An ultrathin sheet of GeSe$_{2}$ (with the lattice vectors of TiSe$_{2}$) was studied in DFT-PBEsol, where its work function equals 5.22 eV. Within DFT-PBE, an ultrathin sheet of FeI$_{2}$ (strained +1.2% along both in-plane axes) is found to have a work function of 5.04 eV. An ultrathin sheet of SnVS$_{4}$ was studied in DFT-PBE, where its work function equals 5.91 eV. An ultrathin sheet of CuCrO$_{4}$ was studied in DFT-PBEsol, where its work function equals 6.98 eV. Within optB86b-vdW, a sheet of BaSnSe2Te (remark: doubtful) is found to have a work function of 5.67 eV. Within MS2, an ultrathin sheet of NbSe$_{2}$ is found to have a work function of 5.67 eV. An ultrathin sheet of CuGaAsCl was studied in DFT-PBE (remark: doubtful), where its work function equals 4.56 eV. Within DFT (LDA), an ultrathin sheet of ordered ZrS$_{0.25}$Se$_{0.25}$Te$_{1.5}$ is found to have a work function of 5.15 eV. An ultrathin sheet of SrHfTe$_{6}$ was studied in DFT-r2SCAN (remark: doubtful), where its work function equals 4.38 eV. Within RPBE, a sheet of HfZrAs2Br2 is found to have a work function of 4.77 eV. Within DFT-r2SCAN, an ultrathin sheet of MoReS$_{4}$ is found to have a work function of 4.65 eV. An ultrathin sheet of CoPd$_{5}$Cl$_{2}$ was studied in DFT-PBE, where its work function equals 5.73 eV. Within DFT (LDA), an ultrathin sheet of ordered VS$_{0.25}$Se$_{0.25}$Te$_{1.5}$ (remark: doubtful) is found to have a work function of 5.29 eV. Within rSCAN, a sheet of NbWS4 (+2% biaxial strain in its plane) is found to have a work function of 6.16 eV. Within DFT-PBEsol, a sheet of Fe2SSe (-1.5% uniaxial strain along a shortest lattice vector) (remark: doubtful: the k-mesh, or the interpolation on it, may be too coarse) is found to have a work function of 4.51 eV. A sheet of VSnSe4 (-2% uniaxial strain along a shortest lattice vector) was studied in DFT-PBE, where its work function equals 5.30 eV. Within DFT-PBEsol, an ultrathin sheet of VGe$_{2}$As (strained +0.5% along both in-plane axes) (remark: doubtful) is found to have a work function of 4.44 eV. Within PBE+U, an ultrathin sheet of FePS$_{3}$ (remark: doubtful) is found to have a work function of 5.42 eV. Within DFT-PBEsol, an ultrathin sheet of GeSc$_{2}$Se$_{2}$Te$_{2}$ (strained +1% along both in-plane axes) (remark: doubtful) is found to have a work function of 5.16 eV. Within DFT-HSE06, an ultrathin sheet of TaMoTe$_{4}$ (remark: doubtful: this k-mesh is coarse for a metal) is found to have a work function of 5.21 eV. An ultrathin sheet of CoMoS$_{2}$Se$_{2}$ was studied in DFT-PBE, where its work function equals 4.91 eV. Within PW91, a sheet of MoTaSe4 is found to have a work function of 5.45 eV. An ultrathin sheet of Ga$_{2}$SeTe$_{2}$ was studied in DFT-PBE, where its work function equals 5.10 eV. A sheet of VSnSe3S was studied in DFT-PBE, where its work function equals 5.46 eV. An ultrathin sheet of MoSSe was studied in DFT-r2SCAN (remark: doubtful), where its work function equals 5.22 eV. An ultrathin sheet of MoReSe$_{4}$ (with the lattice vectors of MoReS$_{4}$) was studied in DFT-PBE, where its work function equals 4.21 eV. An ultrathin sheet of CrAsSe$_{4}$ (strained +1.5% along both in-plane axes) was studied in HSEsol (remark: doubtful: this k-mesh is coarse for a metal), where its work function equals 6.10 eV. Within DFT-r2SCAN, a sheet of WNbS3Se (remark: doubtful) is found to have a work function of 5.99 eV. Within DFT-PBEsol, an ultrathin sheet of TiSTe is found to have a work function of 5.10 eV. An ultrathin sheet of TiTaS$_{2}$Te$_{2}$ (strained -2% along both in-plane axes) was studied in DFT (LDA), where its work function equals 4.82 eV. Within SCAN, an ultrathin sheet of C (remark: doubtful) is found to have a work function of 4.23 eV. A sheet of TaTeSe was studied in DFT (LDA), where its work function equals 5.35 eV.